{"compound": "Hf2Mo", "space_group": "Cmcm, #63", "system": "+1% [010] uniaxial strain", "method": "MACE-MPA-0 (machine-learned potential)", "strain energy [meV/atom]": 0.793, "σ (uniaxial, tension positive) [GPa]": 1.305}